First-principles data

Formula	Space group	System	Method	Remark	Result
monoclinic HfO₂	P2₁/c	In-Zr pair (In_Hf–Zr_Hf), charge +1, spin 1, about C1 symmetry, nucleus: O with 2 Hf at 2.07 to 2.10 Å and 1 In at 2.08 Å, 2.77 Å from the atom with the most spin	DD-PBE0 on HSE06 geometries	-	a_iso(¹⁷O) -6.66 MHz; ¹⁷O anisotropic HFCC A_aniso (A∥ = A_iso + 2A_aniso) 3.30 MHz; eQV_zz/h at the ¹⁷O nucleus -2.82 MHz; N↑ − N↓ in the atom's Voronoi cell 0.073 electrons
monoclinic ZrO₂	P2₁/c	Rh on the Zr site, charge -2, spin 1/2, about C1 symmetry, nucleus: O with 2 Zr at 2.00 to 2.11 Å and 1 Rh at 2.15 Å, 2.15 Å from the atom with the most spin	r2SCAN on HSE06 geometries	this charge is never the stable one; in a test radical the isotropic part was over 25% off the all-electron value	a_iso(¹⁷O) -26.0 MHz; ¹⁷O anisotropic HFCC A_aniso (A∥ = A_iso + 2A_aniso) -2.40 MHz